Calculated properties

[r2SCAN+rVV10//rev-vdW-DF2] scission of surface-bound CH2CCH into surface-bound CH2C and CH on the N/Ti termination of TiN(100) (remark: not checked against measurements): reaction energy E_rxn, non-interacting separate adsorbates = 1.63 eV
[RPBE] Σ5 (210)[001] symmetric tilt grain boundary in fcc Cu, 0 K tensile test along the boundary normal without Poisson contraction, 30-site bicrystal, smallest width 3.6 Å, boundary separation 12 Å, cutoff energy 520 eV, strain referenced to the pristine bicrystal length, tensile positive: normal stress at 0% strain = -0.1 GPa, normal stress at 3% strain = 3.8 GPa, normal stress at 6% strain = 7.2 GPa, normal stress at 9% strain = 9.7 GPa, normal stress at 12% strain = 11.8 GPa, normal stress at 15% strain = 13.5 GPa
[transition-state theory on r2SCAN+rVV10] a-Si:H (10% H, H12Si108 cell), reaction Si-H + H2 → Si-H + H2 of one molecule with one Si-H bond, at a 1.5 Å bond chosen as representative, where the Si under attack has one H neighbor at 1.50 Å and three Si at 2.38, 2.39 and 2.41 Å, and the leaving H is bound to 1 Si (remark: not checked against measurements; a learned potential made the glass; other bonds change too; some cells of the glass have a lower form; may be several orders of magnitude too high; no tunnelling or back reaction): log10(r/s⁻¹) for the per-bond rate r at 25 °C and an equilibrium gas pressure of 1 bar = -34.8
[r2SCAN ΔSCF on r2SCAN+rVV10 geometries] pristine molybdenum (110) substrate, Cl atom (bonded to 3 Mo of the surface; one of 2 alike) of the adsorbed product of the step SiH2Cl* → SiH2* + Cl* (earlier: SiH2Cl2 dissociates at its bond to Cl), adsorbate coverage of 0.89 per nm² (remark: its lab check passed, but had no case like this; the product may have lower forms): EB(Cl 2p3/2) (EF = 0, calibrated to one experimental line) = 199.36 eV
[PBE0-D3(BJ)] the gas-phase reaction Cr(CO)5(NCMe) → Cr(CO)5 + MeCN, NCMe: acetonitrile: length of the Cr-N bond to the dissociating ligand before dissociation = 2.026 angstrom, total Wiberg-Mayer bond order to the leaving ligand = 0.36, k_rel (relaxed force constant) of the bond undergoing dissociation = 138 N/m, Bader charge of the leaving ligand in the reactant = -0.02 e, vertical bond dissociation energy, electronic energy only = 137 kJ mol⁻¹
[LAK on r2SCAN geometries] amorphous InGaZnO4 (a-InGaZnO4), Ga atom (bonded to 4 O; to 5 O without the defect; 2.43 Å from the defect) at an O vacancy holding one H (charge +1; as H on metal; the missing O was bonded to 1 In and 3 Ga; nearest metals Ga at 2.0 Å, Ga at 2.3 Å, Ga at 2.4 Å, In at 2.5 Å and Ga at 3.7 Å) (remark: such values missed their lab check; a learned potential made the glass): ⁷¹Ga NMR quadrupolar coupling parameter C_Q = 31.6 MHz
[HSE06 on r2SCAN geometries] amorphous In-Ga-Zn oxide (In:Ga:Zn = 1:3:6), O atom (bonded to 4 Zn; 2.87 Å from the defect) at interstitial H (charge +1; as a hydroxyl; nearest metals Zn at 2.4 Å, Zn at 2.5 Å, Zn at 2.6 Å, Zn at 2.8 Å and Zn at 2.9 Å) (remark: such values missed their lab check; a learned potential made the glass; includes a lasting rearrangement of the glass): ¹⁷O quadrupole coupling constant (C_Q) = 1.69 MHz
[PBEsol (partly with r2SCAN force constants) + T-matrix and Boltzmann transport] alpha-Al2O3 [R-3c], C on Al's site, charge +1, C relaxed off the site, no free-carrier scattering, 1e20 defects/cm³ (remark: the same calculation in r2SCAN missed its lab check on dopants that give free carriers; the defect's scattering is probably a little low): ⟨τph-def⁻¹⟩ at 2 THz = 1.7 ns⁻¹, ⟨τph-def⁻¹⟩ at 3 THz = 8.6 ns⁻¹, ⟨τph-def⁻¹⟩ at 4 THz = 28 ns⁻¹, ⟨τph-def⁻¹⟩ at 6 THz = 180 ns⁻¹, ⟨τph-def⁻¹⟩ at 8 THz = 190 ns⁻¹, ⟨τph-def⁻¹⟩ at 12 THz = 220 ns⁻¹